DFT results

1. MgCd7Te8 [#216]: r2SCAN hole Fröhlich polaron binding energy 17 meV, Fröhlich binding energy for electrons 7 meV
2. Ga4AsP3 [P-43m]: r2SCAN hole Fröhlich polaron binding energy 9 meV, Fröhlich binding energy for electrons 8 meV
3. orthorhombic MgSiN2: r2SCAN hole Fröhlich polaron binding energy 200 meV, Fröhlich binding energy for electrons 91 meV
4. Ag2ZnSiS4 [#7]: r2SCAN hole Fröhlich polaron binding energy 39 meV, Fröhlich binding energy for electrons 19 meV
5. AuInSe2 [P-421m]: r2SCAN hole Fröhlich polaron binding energy 25 meV, Fröhlich binding energy for electrons 16 meV
6. GaAl3Sb4 [P-43m]: r2SCAN hole Fröhlich polaron binding energy 4 meV, Fröhlich binding energy for electrons 2 meV
7. Ba4Te2SeS [#10]: r2SCAN hole Fröhlich polaron binding energy 51 meV, Fröhlich binding energy for electrons 42 meV
8. CaTaO2N [#26]: r2SCAN hole Fröhlich polaron binding energy 228 meV, Fröhlich binding energy for electrons 139 meV
9. orthorhombic CaZrO3 [#62]: r2SCAN hole Fröhlich polaron binding energy 275 meV, Fröhlich binding energy for electrons 205 meV
10. sphalerite (ZnS): r2SCAN hole Fröhlich polaron binding energy 45 meV, Fröhlich binding energy for electrons 23 meV
11. Ag2In2TeSe3 [C2]: r2SCAN hole Fröhlich polaron binding energy 9 meV, Fröhlich binding energy for electrons 4 meV
12. CdZn4Se4S [#44]: r2SCAN hole Fröhlich polaron binding energy 29 meV, Fröhlich binding energy for electrons 13 meV
13. stannite Cu2BeSnS4: r2SCAN hole Fröhlich polaron binding energy 15 meV, Fröhlich binding energy for electrons 8 meV
14. Cd4Te3S [#25]: r2SCAN hole Fröhlich polaron binding energy 18 meV, Fröhlich binding energy for electrons 8 meV
15. HfZrO4 [#115]: r2SCAN hole Fröhlich polaron binding energy 239 meV, Fröhlich binding energy for electrons 180 meV
16. ZnTe: r2SCAN hole Fröhlich polaron binding energy 13 meV, Fröhlich binding energy for electrons 6 meV
17. monoclinic SrAl2O4: r2SCAN hole Fröhlich polaron binding energy 471 meV, Fröhlich binding energy for electrons 146 meV
18. HgCdTe2 [#115]: r2SCAN hole Fröhlich polaron binding energy 9 meV, Fröhlich binding energy for electrons 3 meV
19. sodalite-type Ca4Al6O13: r2SCAN hole Fröhlich polaron binding energy 917 meV, Fröhlich binding energy for electrons 151 meV
20. monoclinic As2Se3: r2SCAN hole Fröhlich polaron binding energy 13 meV, Fröhlich binding energy for electrons 12 meV
21. Pr2Be2GeO7 [#113]: r2SCAN hole Fröhlich polaron binding energy 372 meV, Fröhlich binding energy for electrons 134 meV
22. CuAl5Se8 [#5]: r2SCAN hole Fröhlich polaron binding energy 52 meV, Fröhlich binding energy for electrons 20 meV
23. Mg2(BO3)F [Pnma]: r2SCAN hole Fröhlich polaron binding energy 946 meV, Fröhlich binding energy for electrons 185 meV
24. Cd8Te7Se [#216]: r2SCAN hole Fröhlich polaron binding energy 16 meV, Fröhlich binding energy for electrons 7 meV
25. forsterite (Mg2SiO4) [#62]: r2SCAN hole Fröhlich polaron binding energy 379 meV, Fröhlich binding energy for electrons 158 meV
26. LaRhO3 [Pnma]: r2SCAN hole Fröhlich polaron binding energy 61 meV, Fröhlich binding energy for electrons 76 meV
27. scheelite-type BaWO4 [I41/a]: r2SCAN hole Fröhlich polaron binding energy 304 meV, Fröhlich binding energy for electrons 215 meV
28. Sn3GeO8 [Immm]: r2SCAN hole Fröhlich polaron binding energy 193 meV, Fröhlich binding energy for electrons 76 meV
29. In7AlP8 [F-43m]: r2SCAN hole Fröhlich polaron binding energy 15 meV, Fröhlich binding energy for electrons 6 meV
30. AuGeAs [#5]: r2SCAN hole Fröhlich polaron binding energy 1 meV, Fröhlich binding energy for electrons 1 meV
31. zincblende MgSe: r2SCAN hole Fröhlich polaron binding energy 79 meV, Fröhlich binding energy for electrons 30 meV
32. MgCdSn2As4 [#82]: r2SCAN hole Fröhlich polaron binding energy 5 meV, Fröhlich binding energy for electrons 2 meV